First-principles data

formula	space group	functional	heat of formation [eV atom⁻¹]
TaPt	Cmcm	DFT (PBE)	-0.56
CsLiPtSe3	C2/m	vdW-DF-cx	-0.76